- Ti3Re3Ge2Si [P-62m]: r²SCAN bulk modulus B 228 GPa
- lutetium ruthenium germanide (LuRuGe) [P6̄2m, hexagonal]: r²SCAN bulk modulus B 149 GPa